At the transition-state theory on optB88-vdW//r2SCAN+rVV10 level, (cyclopentadienyl)tris(dimethylamido)hafnium adsorbed on a full inhibitor layer of trimethoxy(phenyl)silane (bound by SiPh(OMe)3 + H* → SiC8H11O2* + CH4O; 2.1 per nm²) on a-SiO2 slab with 4.1 surface OH per nm² (1.45 nm² surface unit cell) (remark: not checked against measurements; one patch of a glass that a learned potential made; the slab has a lower form; with estimated vibrations) shows a Arrhenius activation energy of molecular desorption (250 °C) of 0.89 eV, a log10 of the rate constant of molecular desorption in s⁻¹ (150 °C) of 8.4, a log10 of the rate constant of molecular desorption in s⁻¹ (250 °C) of 10.5 and a log10 of the rate constant of molecular desorption in s⁻¹ (350 °C) of 11.9.